Simulation summary

We ran transition-state theory on ωB97M-V//PBE0-D3(BJ) on the gas-phase reaction SnEtCl3 → SnHCl3 + C2H4 (remark: not checked against measurements) and found that its log10 of the high-pressure rate constant in s⁻¹ (200 °C) is -22.3, its log10 of the high-pressure rate constant in s⁻¹ (300 °C) is -16.2 and its log10 of the high-pressure rate constant in s⁻¹ (400 °C) is -11.8.

We ran r²SCAN with half a core hole on an O atom (neighbours Zn at 1.91 Å (which has 4 O), Zn at 1.99 Å (4 O), Zn at 2.06 Å (4 O), In at 2.17 Å (6 O)) in In-Ga-Zn oxide (amorphous, 1:1:4 metal atomic ratio) (defect-free, melt-quenched sample 2, broadened by 1 eV, energy scale aligned to the experimental peak of ZnO) (remark: not checked against measurements; a learned potential made the glass) and found that its peak cross-section of the O K-edge absorption (1st of 4 peaks) is 1.29 Mb, its peak cross-section of the O K-edge absorption (2nd of 4 peaks) is 1.32 Mb, its peak cross-section of the O K-edge absorption (3rd of 4 peaks) is 0.63 Mb and its peak cross-section of the O K-edge absorption (4th of 4 peaks) is 0.43 Mb.

When a surface Mo atom (bonded to 10 Mo, and to 2 Cl of the adsorbate; 0.1 Å above the adsorbate-free surface's top heavy atom) beside the adsorbed product of the step MoCl5 → MoCl4* + Cl* on clean Mo(110) surface (adsorption density 0.89 nm⁻²) is calculated with RPBE ΔSCF on r²SCAN+rVV10 geometries (remark: its lab check passed, but had no case like this; the product may have lower forms), the core-level Mo 3d5/2 binding energy (from the Fermi level, calibrated to one measured line) is 227.73 eV and the core-level Mo 3d5/2 binding-energy shift (relative to the substrate's own line) is -0.16 eV.

We ran HSE06 (relaxed in HSE06) on F occupying the oxygen site in amorphous 2:2:1 In-Ga-Zn oxide (at an O site originally bonded to In at 2.12 Å, Zn at 2.13 Å, In at 2.19 Å, In at 2.25 Å, Fermi level at the conduction band minimum, against ½F2 and ½O2) (remark: a learned potential made the glass; not checked against measurements; one site in one model; includes a lasting rearrangement of the glass) and found that its formation energy (charge -1) is 0.38 eV.

When the gas-phase DI channel e⁻ + SiHF → 2e⁻ + SiF⁺ + H is calculated with B2GP-PLYP-D3(BJ)//ωB97X-D3(BJ) (remark: not checked against measurements), the thermochemical threshold energy at 0 K is 10.39 eV.

We ran r²SCAN+rVV10 on vacancy-compensated Al-doped Hf0.5Zr0.5O2 (monoclinic, P21/c) with 6.25% Al on cation sites and 1.56% vacancies on O sites (ε_xx = ε_yy = -2% referred to the polar phase's (111) plane, this phase's own lowest-energy orientation, one SQS realization, Hf15Zr15Al2O63) (remark: not checked against measurements; the monoclinic phase is strongly distorted) and found that its shortest edge of the pseudocubic cell is 5.024 Å, its middle edge of the pseudocubic cell is 5.146 Å and its longest edge of the pseudocubic cell is 5.316 Å.

When the SnS-type phase of monolayer SnS (biaxially strained by +2%, polar distortion removed, polar-phase cell retained) is calculated with r²SCAN+rVV10 (remark: not checked against measurements), the energy relative to the polar form is 183.50 meV per 4-atom cell.

When In-doped wurtzite Al0.83Sc0.17N with In on 4.17% of cation sites (unstressed, disorder represented by a single Al38Sc8In2N48 quasirandom cell) is calculated with DFT-PBEsol, the longitudinal sound speed along c at open circuit is 9.24 km/s.